PBEsol+DMFT predicts that InCoIrSc (space group I-4m2) has a max. long-lived d moment (PM state) of 0.309 μ_B, a largest instantaneous d-electron local moment of 1.469 μ_B and a quasi-particle mass in units of the bare band mass of 1.629.
PBEsol+DMFT predicts that RhLiAg2H6 (space group Fm-3m) has a max. long-lived d moment (PM state) of 0.026 μ_B and a largest instantaneous d-electron local moment of 1.073 μ_B.
PBEsol+DMFT gives SnAgNi2 (space group P63/mmc) a max. long-lived d moment (PM state) of 0.085 μ_B, a largest instantaneous d-electron local moment of 0.962 μ_B and a quasi-particle mass in units of the bare band mass of 1.397.
PBEsol+DMFT predicts that pyrite-type PdSe2 (P = 8 GPa) has a max. long-lived d moment (PM state) of 0.057 μ_B, a largest instantaneous d-electron local moment of 0.892 μ_B and a quasi-particle mass in units of the bare band mass of 1.061.
PBEsol+DMFT gives VHf2S3Se3 (space group P3m1) a max. long-lived d moment (PM state) of 1.312 μ_B, a largest instantaneous d-electron local moment of 2.067 μ_B and a quasi-particle mass in units of the bare band mass of 2.227.
PBEsol+DMFT gives AuPdSrSiGe (space group C2) a max. long-lived d moment (PM state) of 0.013 μ_B, a largest instantaneous d-electron local moment of 0.674 μ_B and a quasi-particle mass in units of the bare band mass of 1.006.
PBEsol+DMFT gives LiCrO2 (space group P2/c) a max. long-lived d moment (PM state) of 2.874 μ_B and a largest instantaneous d-electron local moment of 3.022 μ_B.
PBEsol+DMFT gives RhBr3 (space group C2/m) (P = 2 GPa) a max. long-lived d moment (PM state) of 0.047 μ_B and a largest instantaneous d-electron local moment of 1.131 μ_B.
PBEsol+DMFT gives AlCoTa (space group Imma) a max. long-lived d moment (PM state) of 0.230 μ_B, a largest instantaneous d-electron local moment of 1.444 μ_B and a quasi-particle mass in units of the bare band mass of 1.204.
PBEsol+DMFT gives AlAuV (space group Cmcm) a max. long-lived d moment (PM state) of 2.620 μ_B and a largest instantaneous d-electron local moment of 3.000 μ_B.
PBEsol+DMFT predicts that RhTiAs (space group F-43m) has a max. long-lived d moment (PM state) of 0.000 μ_B and a largest instantaneous d-electron local moment of 1.555 μ_B.
PBEsol+DMFT predicts that SnNiCdSe4 (space group I-4) (fixed CdZnSnSe4 cell) has a max. long-lived d moment (PM state) of 0.760 μ_B, a largest instantaneous d-electron local moment of 1.128 μ_B and a quasi-particle mass in units of the bare band mass of 1.724.
PBEsol+DMFT gives RuHCl6 (space group C2/m) (P = 2 GPa) a max. long-lived d moment (PM state) of 2.196 μ_B and a largest instantaneous d-electron local moment of 2.565 μ_B.
PBEsol+DMFT predicts that Mn2Pd2Sr2SiGe3 (space group C2) has a max. long-lived d moment (PM state) of 2.906 μ_B and a largest instantaneous d-electron local moment of 3.220 μ_B.
PBEsol+DMFT gives NiAs-type TiAs a max. long-lived d moment (PM state) of 0.200 μ_B, a largest instantaneous d-electron local moment of 1.606 μ_B and a quasi-particle mass in units of the bare band mass of 1.230.
PBEsol+DMFT predicts that Mn3Cd5Se4Te4 (space group R3m) (fixed Cd5Zn3Se4Te4 cell) has a max. long-lived d moment (PM state) of 4.502 μ_B and a largest instantaneous d-electron local moment of 4.545 μ_B.
PBEsol+DMFT predicts that Ga2NiS4 (space group C2/m) (uniaxially strained by -4.5% along [010], zero transverse strain) has a max. long-lived d moment (PM state) of 1.739 μ_B and a largest instantaneous d-electron local moment of 1.825 μ_B.
PBEsol+DMFT gives RhAsSe (space group P213) a max. long-lived d moment (PM state) of 0.000 μ_B and a largest instantaneous d-electron local moment of 1.178 μ_B.
PBEsol+DMFT gives AuLiPd6Pt4 (space group I4/mmm) a max. long-lived d moment (PM state) of 0.109 μ_B, a largest instantaneous d-electron local moment of 0.784 μ_B and a quasi-particle mass in units of the bare band mass of 1.072.
PBEsol+DMFT gives VP (space group P63/mmc) (B4-type starting model) a max. long-lived d moment (PM state) of 0.332 μ_B, a largest instantaneous d-electron local moment of 1.892 μ_B and a quasi-particle mass in units of the bare band mass of 1.391.
PBEsol+DMFT predicts that gamma'-MoC (space group P63/mmc) (at 12 GPa) has a max. long-lived d moment (PM state) of 0.065 μ_B, a largest instantaneous d-electron local moment of 1.721 μ_B and a quasi-particle mass in units of the bare band mass of 1.083.
PBEsol+DMFT gives NbC (space group P-62m) a max. long-lived d moment (PM state) of 0.133 μ_B, a largest instantaneous d-electron local moment of 1.665 μ_B and a quasi-particle mass in units of the bare band mass of 1.075.
PBEsol+DMFT predicts that AuVZr2N (space group P4/mmm) has a max. long-lived d moment (PM state) of 0.720 μ_B, a largest instantaneous d-electron local moment of 1.953 μ_B and a quasi-particle mass in units of the bare band mass of 1.429.
PBEsol+DMFT gives Au2MoMg (space group P4/mmm) (fixed MgMoIr2 cell) a max. long-lived d moment (PM state) of 0.164 μ_B, a largest instantaneous d-electron local moment of 1.801 μ_B and a quasi-particle mass in units of the bare band mass of 1.115.
PBEsol+DMFT gives MnSrGe (space group P4/nmm) a max. long-lived d moment (PM state) of 2.572 μ_B and a largest instantaneous d-electron local moment of 3.005 μ_B.
PBEsol+DMFT predicts that TiSi2 (space group P21/m) has a max. long-lived d moment (PM state) of 0.075 μ_B, a largest instantaneous d-electron local moment of 1.633 μ_B and a quasi-particle mass in units of the bare band mass of 1.099.
PBEsol+DMFT predicts that V2Hf2C3N (space group Pmmm) (fixed Hf2Ta2C3N cell) has a max. long-lived d moment (PM state) of 0.280 μ_B, a largest instantaneous d-electron local moment of 1.810 μ_B and a quasi-particle mass in units of the bare band mass of 1.306.
PBEsol+DMFT gives AgNiTi (space group I4mm) a max. long-lived d moment (PM state) of 0.111 μ_B, a largest instantaneous d-electron local moment of 1.639 μ_B and a quasi-particle mass in units of the bare band mass of 1.227.
PBEsol+DMFT predicts that InPd5 (space group R32) (fixed Ag5In cell) has a max. long-lived d moment (PM state) of 0.049 μ_B, a largest instantaneous d-electron local moment of 0.683 μ_B and a quasi-particle mass in units of the bare band mass of 1.109.
PBEsol+DMFT predicts that TiMgTeO6 (space group P312) has a max. long-lived d moment (PM state) of 0.045 μ_B and a largest instantaneous d-electron local moment of 1.143 μ_B.
PBEsol+DMFT predicts that Ag2PtCo3Sc2 (space group Fmmm) has a max. long-lived d moment (PM state) of 0.841 μ_B, a largest instantaneous d-electron local moment of 1.573 μ_B and a quasi-particle mass in units of the bare band mass of 2.520.
PBEsol+DMFT gives NiPtBr6 (space group R-3) (remark: not the ground state) a max. long-lived d moment (PM state) of 1.834 μ_B and a largest instantaneous d-electron local moment of 1.891 μ_B.